Computed values

| compound | theory | Si–Cl distance in the transition state, breaking bond [Å] | ν‡ (magnitude of the imaginary frequency, fixed slab) [1/cm] | net atomic Bader charges summed over the adsorbate in the transition state [e] | ZPE correction to the forward barrier [eV] |
|---|---|---|---|---|---|
| loss of one Cl atom from adsorbed SiClOCH(CH3)2 to the surface, forming SiOCH(CH3)2* and Cl*, on Si-terminated TiSi2 (C54) (111) | rev-vdW-DF2 | 2.57 | 32 | -0.52 | -0.02 |